First-principles data

Formula & Space group & System & Functional & Remark & Wave-like tunneling fraction of the lattice thermal conductivity at 300 K from the Boltzmann transport equation in r2SCAN with the mass of one element altered [%] & Γ$_{4ph}$/Γ$_{total}$ of heat-carrying phonons at 300 K (r2SCAN, BTE, mass of one element changed) [%] & Λ$_{50}$ at 300 K (phonon BTE, r2SCAN, mass of one element changed) [nm] & a-axis lattice thermal conductivity κ$_{lat}$ at 300 K with mass substitution on one element (r2SCAN, phonon BTE) [W m-1 K-1] & κ$_{l}$,b (300 K, BTE, r2SCAN, mass substitution on one element) [W m-1 K-1] & κ$_{ph}$ ∥ c (300 K, phonon BTE, DFT-r2SCAN, modified mass for one element) [W m-1 K-1] \\
\hline
ordered CdTe$_{0.25}$Se$_{0.75}$ & R3m, no. 160 & temperature: 300, mass of: Cd, mass: 65.4 & Boltzmann equation in r2SCAN+rVV10, with Cd's mass set to 65.4 & - & 4.00 & 31.0 & 62.0 & 4.24 & 4.24 & 3.52 \\
K$_{4}$Hf$_{5}$O$_{12}$ & P-3m1, no. 164 & temperature: 300, mass of: K, mass: 132.9 & Boltzmann equation in r2SCAN, with K's mass set to 132.9 & - & 15.94 & 9.2 & 18.8 & 3.67 & 3.67 & 2.18 \\
WSeCl$_{3}$ & C2/m, no. 12 & temperature: 300, mass of: Cl, mass: 127.0 & Boltzmann equation in r2SCAN+rVV10, with Cl's mass set to 127 & relaxed again to an a axis 11% shorter than its try's & 3.91 & 13.6 & 18.3 & 0.70 & 5.06 & 0.67 \\
Sr$_{6}$CdZr(BO$_{3}$)$_{6}$ & R-3, no. 148 & temperature: 300, mass of: Cd, mass: 28.0 & Boltzmann equation in r2SCAN, with Cd's mass set to 28 & - & 34.22 & 12.6 & 11.0 & 1.29 & 1.29 & 1.69 \\